| Compound | System | Functional | Remark | Result |
|---|---|---|---|---|
| H-terminated Ge(111) (one H per surface Ge atom) | etch step (*Ge)GeF3 + HF(g) + HF(g) → *GeH + GeF4(g) + HF(g) (HF breaking the last Ge-Ge back bond, with a second HF as the proton's relay; once the site has reacted with 2 HF), supercell cross-section 1.25 nm² | HSE06-D3(BJ)//r2SCAN+rVV10 with a ωB97M-V cluster correction | not checked against measurements; a better way to the gas may need less; may include the relief of strain in an etched pit; other bonds change too; the product probably lies well above its usual form | energy cost of releasing both volatile products from the surface into the gas phase 0.49 eV |
| GaN(0001) with 75% of the surface Ga atoms terminated by NH2 and 25% by NH3 | etch step *Ga + *NH2 + HF(g) + NH3(g) → *Ga-F + NH3(g) + NH3(g) (HF turning NH2 into NH3, with NH3 as the proton's relay), 1.05 nm^2 surface supercell | HSE06-D3(BJ)//r2SCAN+rVV10 | not checked against measurements; includes a rearrangement after desorption; the polar slab has an unscreened field | total desorption energy of both volatile products -0.81 eV |